DFT results

With r2SCAN+rVV10, we obtain for one B atom on an unsupported monolayer of h-BN perforated by a six-atom, one-ring pore with 6 singly H-capped rim atoms (at the transition state for permeation) (remark: bonds of the sheet break open; changing places with one of the sheet's atoms may be far easier) a largest displacement of an atom of the sheet of 1.17 Å, a deformation energy of the sheet of 4.38 eV and a net spin moment of 1 μB.